Computed values

C6H4O2²⁻ coordination to aqueous [Ce(C6H4O2)(H2O)6]⁺ forming [Ce(C6H4O2)2(H2O)4]⁻ with loss of 2 H2O, ligand, in any protonation state: catecholate by ωB97M-V/SMD//B3LYP-D4 with 12 explicit outer waters (remark: this method missed its lab check; the method's mean absolute error on like measurements is 2.5 log units) → log K for binding at 25 °C 7.9, ΔrG° at 25 °C -44.9 kJ/mol
gaseous CuF(dmap), name: (1-dimethylamino-2-propoxo)fluorocopper by G0W0@ωB97X-D3(BJ)//ωB97X-D3(BJ) (remark: not checked against measurements) → ionization energy of occupied level 37, counted from the highest, degenerate levels grouped 17.6 eV, ionization energy of occupied level 38, counted from the highest, degenerate levels grouped 19.2 eV, ionization energy of occupied level 39, counted from the highest, degenerate levels grouped 20.9 eV, ionization energy of occupied level 40, counted from the highest, degenerate levels grouped 23.1 eV, ionization energy of occupied level 41, counted from the highest, degenerate levels grouped 24.0 eV, ionization energy of occupied level 42, counted from the highest, degenerate levels grouped 24.5 eV
Al(CH3)2 adsorbed on Al-terminated RuAl(100) precovered with 2.5 Me-amd per nm², 1.61 nm² cell, Me-amd: N,N'-dimethylacetamidinate by RPBE//rev-vdW-DF2 (remark: the same calculation in rev-vdW-DF2 missed its lab check on clean surfaces; the clean surface's cell may differ in width) → E_ads − E_ads(clean surface), positive if weaker 1.08 eV
H-terminated InN(0001) apart from the reaction site, reaction GeH4(g) + NH2* → NH(GeH3)* + H2(g) (exchange with a surface group; the two bonds swap partners) at a surface In atom, 3/4 ML H, with an H-terminated In neighbour, 1.30 nm² supercell by transition-state theory on rev-vdW-DF2//r2SCAN+rVV10 (remark: not checked against measurements; a lower path may exist; the saddle may be that of another motion; the surface rearranged as it relaxed) → base-10 logarithm of the per-site rate (s⁻¹, per free site) of barrier crossing from the gas at 1 Torr and 400 °C -0.3, base-10 logarithm of the per-site rate (s⁻¹, per free site) of barrier crossing from the gas at 1 Torr and 550 °C 0.5, base-10 logarithm of the per-site rate (s⁻¹, per free site) of barrier crossing from the gas at 1 Torr and 700 °C 1.1, decadic logarithm of the kinetic constant in 1/s for an intermediate crossing the barrier at 400 °C 4.2, decadic logarithm of the kinetic constant in 1/s for an intermediate crossing the barrier at 550 °C 5.9, decadic logarithm of the kinetic constant in 1/s for an intermediate crossing the barrier at 700 °C 7.1
boron nitride in F-43m, #216, silicon-on-boron substitution next to a boron vacancy, charge +1, Cs symmetry, atom: the defect's Si, with 4 N as neighbours by PBEsol at r2SCAN's lattice (remark: the ground state's spin is unsure) → ωE (stiffest axis, all other atoms clamped) 696 cm-1
gas-phase ion-pair formation e⁻ + GeMe2(OMe)2 → GeMe2(OMe)⁺ + OCH3⁻ + e⁻ by CCSD(T)//ωB97X-D3(BJ) (remark: not checked against measurements) → thermochemical threshold at 0 K 8.97 eV
diffusion of the Si self-interstitial along the coincidence interface of Si-terminated NiSi2(111) with Ta-terminated WC-type TaN(0001), 7:12 coincidence cell, rotation angle 10.9°, TaN strained by -1% and -1% by r²SCAN (remark: this method missed its lab check; an idealized interface; a path might leave an antisite behind; the defect's lowest form includes an antisite, and might come apart) → excess migration barrier over bulk for the easiest direction 0.76 eV, migration barrier in the easiest direction minus the bulk's, plus the segregation energy -2.65 eV
pristine titanium (0001) substrate, N atom (in H3N2; bonded to H and N, and to 3 Ti of the surface) of the adsorbed product of the step N2H4 → NHNH2* + H* (N2H4 dissociates at a bond to H), coverage = 0.84/nm2 by r2SCAN ΔSCF on r2SCAN+rVV10 geometries (remark: its lab check passed, but had no case like this; the product may have lower forms) → N 1s core-level binding energy (CLBE, Fermi-level reference, aligned to one measured peak) 399.21 eV